Simulation summary

Sc2Rh3Au3 intermetallic (space group P4mm, no. 99), spin-orbit: if heavy
functional: Eliashberg theory (on r²SCAN's linear response, with PBEsol's spin-orbit correction)
r2SCAN superconducting transition temperature from isotropic Eliashberg theory including any spin-orbit correction: 0.2 K
anisotropic Migdal–Eliashberg critical temperature Tc (r²SCAN, SOC-corrected where applicable): 0.3 K
λep (r2SCAN, with any SOC correction): 0.39
Allen-Dynes logarithmic average frequency ωln (r2SCAN, any SOC correction included): 15.3 meV
Sommerfeld coefficient γ (r2SCAN, SOC-corrected where applicable): 21.31 mJ/(mol K²)
defect-free London length λL calculated with r2SCAN, including the spin-orbit correction if any: 64 nm